Calculated properties

Q: What does HISS give for a B-for-Si substitution at a Si dangling bond whose Si is back-bonded to two C and one N, near the nitrided SiO2/4H-SiC(11-20) interface (0.7 Å on the 4H-SiC side of interface 2) (remark: one site in one model; one charge is only metastable; the same calculation in HSE06 missed its lab check)?
A: The (+1/0) charge transition level above the VBM of 4H-SiC is -0.48 eV, the (0/-1) charge transition level above the VBM of 4H-SiC is 3.83 eV and the (-1/-2) charge transition level above the VBM of 4H-SiC is 4.33 eV.